Computed values

| formula | space group | case | method | result |
|---|---|---|---|---|
| FePt$_2$(0 0 1) | #141 | slab thickness = 23.0 Å | PET-OMat-S (machine-learned potential) | surface energy 2.27 J/m² |
| BaNiGe(0 0 1) | #64 | slab thickness = 15.4 Å | HSE06 hybrid DFT | calculated band gap 0.00 eV |
| In$_5$N$_2$PAs$_2$ | #44 | - | SevenNet-0 (machine-learned potential) | lowest optical phonon at the zone centre (negative if imaginary) 41.45 cm⁻¹ |
| ZnSnP$_2$O$_8$ | #12 | - | r2SCAN meta-GGA | volume 11.6 Å³ per atom |